Computed values

crystal & space group & system & method & remark & result \\
\hline
AlN (aluminum nitride) & No. 186 & cleavage through a sheet of Ga on Al sites in the (10-10) plane, wurtzite structure, 1.62 Ga per nm² or 1 per 4 primitive cells of the plane, neutral cell, cut between atomic planes 1.79 Å apart, with Al and N outermost on both sides & HSE06 on r²SCAN geometries & not checked against measurements; may depend on the slab's thickness & change in relaxed work of separation per Ga atom (bulk-to-surface segregation energy, negative if embrittling) -0.28 eV; relative change in relaxed W_sep vs. the pure crystal -1.5 %; relaxed cleavage energy (sum over both faces) 4.60 J m-2 \\
Cu (copper) & No. 225 & cleavage through a sheet of Ga on Cu sites in the (111) plane, 4.52 Ga per nm² or 1 per 4 primitive cells of the plane, neutral cell, cut between atomic planes 2.06 Å apart & r²SCAN+rVV10 on r²SCAN geometries & the same calculation in r2SCAN missed its lab check & change in relaxed work of separation per Ga atom (bulk-to-surface segregation energy, negative if embrittling) -0.58 eV; relative change in relaxed W_sep vs. the pure crystal -11.2 % \\
Si (silicon) & No. 227 & cleavage through a sheet of Ga on Si sites in the (111) plane, 1.95 Ga per nm² or 1 per 4 primitive cells of the plane, neutral cell, cut between atomic planes 2.36 Å apart & HSE06 on r²SCAN geometries & not checked against measurements; may depend on the slab's thickness; less certain, as the guest may lift the face's reconstruction & change in relaxed work of separation per Ga atom (bulk-to-surface segregation energy, negative if embrittling) -1.08 eV; relative change in relaxed W_sep vs. the pure crystal -11.0 %; relaxed cleavage energy (sum over both faces) 2.72 J m-2 \\